Computed values

lonsdaleite germanium, (0001) face, 13.2 Å film, hydrogen-capped by WC (remark: doubtful: it includes the strain energy of another functional's geometry) → surface energy relative to the bulk and H2 molecules 0.219 J/m²
open-framework silicon (Si24), (001) face, 19.0 Å film, hydrogen-capped by DFT (r2SCAN) → surface energy relative to the bulk and H2 molecules 0.086 J/m²
SiGe (R-3m), (0001) surface, 6.4 Å film, hydrogen-capped by PET-OMat-S (machine-learned potential) → surface energy relative to the bulk and H2 molecules 0.202 J/m²
3C-SiC (F-43m), (110) surface, 6.2 Å film, hydrogen-capped by optB88-vdW → surface energy relative to the bulk and H2 molecules 0.014 J/m²